First-principles data

Formula  Symmetry  System  Method  Remark  Result
orthorhombic Hf3O8Sn  Pmm2  -  DFT (LDA)  -  hole mass (harmonic mean over directions) 1.374 m_e
cubic BiKO6Ti2  Fm-3m  pressure: 4 GPa  GLLB-SC  doubtful  hole mass (harmonic mean over directions) 1.623 m_e
Hf3TiO8  Cmmm  -  DFT-PBEsol  doubtful  hole mass (harmonic mean over directions) 0.697 m_e
rhombohedral Cd5S7SeZn3  R3m  -  DFT-PBE  -  hole mass (harmonic mean over directions) 0.365 m_e
monoclinic BaO6SrTi2  Pm  -  DFT-PBEsol  doubtful  hole mass (harmonic mean over directions) 1.215 m_e
orthorhombic Cd3Se2Te2Zn  Amm2  uniaxially strained by -2.4% along [001]  GLLB-SC  -  hole mass (harmonic mean over directions) 0.218 m_e
orthorhombic Cs2S3  Cmc2_1  -  DFT-PBEsol  -  hole mass (harmonic mean over directions) 3.161 m_e; shear modulus (Hill average) 6.53 GPa; Young's modulus (Hill average) 16.81 GPa; Poisson's ratio (Hill average) 0.286; longitudinal speed of sound in a polycrystal 2.452 km/s
orthorhombic BaO6PbZr2  Cmmm  -  DFT-PBE  doubtful  hole mass (harmonic mean over directions) 0.593 m_e